tetragonal CaZn2AlSi (space group I-4m2, No. 119), neutral Zn_Si center, supercell size: 25 atoms | DFT-r2SCAN | average displacement of first-nearest-neighbor atoms away from the defect site: -0.013 Å | largest atomic shift in the host crystal: 0.067 Å
monoclinic Ti5Co6Cu (space group C2/m, No. 12), neutral V_Co center (13-fold site), supercell size: 24 atoms | DFT-r2SCAN | average displacement of first-nearest-neighbor atoms away from the defect site: -0.022 Å | largest atomic shift in the host crystal: 0.209 Å
triclinic Pt5Cu3 (space group P1, No. 1), neutral V_Pt center (site 4 of 5), supercell size: 24 atoms | DFT-r2SCAN | average displacement of first-nearest-neighbor atoms away from the defect site: -0.046 Å | largest atomic shift in the host crystal: 0.072 Å
orthorhombic Sr4RuGaO8 (space group Cmmm, No. 65), neutral V_Sr center (site 2 of 2), supercell size: 28 atoms | DFT-r2SCAN (remark: not the ground state) | average displacement of first-nearest-neighbor atoms away from the defect site: 0.104 Å | largest atomic shift in the host crystal: 0.201 Å
rhombohedral MoSiC2 (space group R3m, No. 160), neutral V_Si center, supercell size: 28 atoms | DFT-r2SCAN | average displacement of first-nearest-neighbor atoms away from the defect site: 0.299 Å | largest atomic shift in the host crystal: 0.324 Å
cubic HfPtNiZn (space group F-43m, No. 216), neutral V_Pt center, supercell size: 32 atoms | DFT-r2SCAN | average displacement of first-nearest-neighbor atoms away from the defect site: -0.094 Å | largest atomic shift in the host crystal: 0.159 Å
trigonal Ba3CaSn2O9 (space group P-3m1, No. 164), neutral V_Ba center (site 1 of 2), supercell size: 30 atoms | DFT-r2SCAN | average displacement of first-nearest-neighbor atoms away from the defect site: 0.068 Å | largest atomic shift in the host crystal: 0.137 Å
orthorhombic Ga4PAsSb2 (space group Pmm2, No. 25), neutral As_Ga center (next to 2 P and 2 Sb), supercell size: 32 atoms | DFT-r2SCAN | average displacement of first-nearest-neighbor atoms away from the defect site: 0.100 Å | largest atomic shift in the host crystal: 0.281 Å
Mg2ScZn (space group F-43m), neutral Sc-on-Mg antisite (next to 4 Mg and 4 Zn), 32-atom cell | DFT-r2SCAN | average displacement of first-nearest-neighbor atoms away from the defect site: -0.001 Å | largest atomic shift in the host crystal: 0.024 Å
monoclinic Mg2Pb3S4Se (space group C2/m, No. 12), neutral Mg_Pb center (next to 3 S and 3 Se), supercell size: 30 atoms | DFT-r2SCAN | average displacement of first-nearest-neighbor atoms away from the defect site: -0.222 Å | largest atomic shift in the host crystal: 0.240 Å
monoclinic Ag5InSn (space group C2/c, No. 15), neutral V_In center, supercell size: 28 atoms | DFT-r2SCAN | average displacement of first-nearest-neighbor atoms away from the defect site: -0.154 Å | largest atomic shift in the host crystal: 0.334 Å
tetragonal V2Pt9Ag (space group P4/mmm, No. 123), neutral v_Pt center (site 2 of 4), supercell size: 24 atoms | DFT-r2SCAN | average displacement of first-nearest-neighbor atoms away from the defect site: -0.033 Å | largest atomic shift in the host crystal: 0.074 Å
Sr3PbTe4 (space group P4/mmm), neutral Sr-on-Pb antisite, 32-atom cell | DFT-r2SCAN | average displacement of first-nearest-neighbor atoms away from the defect site: 0.025 Å | largest atomic shift in the host crystal: 0.025 Å
triclinic In5SnSb3Te (space group P1, No. 1), neutral V_Sb center (site 1 of 3), supercell size: 30 atoms | DFT-PBEsol | average displacement of first-nearest-neighbor atoms away from the defect site: -0.310 Å | largest atomic shift in the host crystal: 1.042 Å
tetragonal Na5HCl4 (space group I4/mmm, No. 139), neutral V_Na center (next to 2 Cl and 4 H), supercell size: 30 atoms | DFT-r2SCAN | average displacement of first-nearest-neighbor atoms away from the defect site: 0.063 Å | largest atomic shift in the host crystal: 0.308 Å
tetragonal LaCu3Ga4 (space group P4/mmm, No. 123), neutral V_Ga center, supercell size: 32 atoms | DFT-r2SCAN | average displacement of first-nearest-neighbor atoms away from the defect site: -0.016 Å | largest atomic shift in the host crystal: 0.075 Å